DFT results

TiMn2Ba4SiO12 in R-3m; r²SCAN; formation energy -2.94 eV/atom
MnB2O4 in I-4; r2SCAN+U; formation energy -2.49 eV/atom
CoSr2O3F in Fmm2; r2SCAN+U; formation energy -2.68 eV/atom
PdCuCs2Br5 in P4/mmm; r2SCAN+rVV10; formation energy -1.14 eV/atom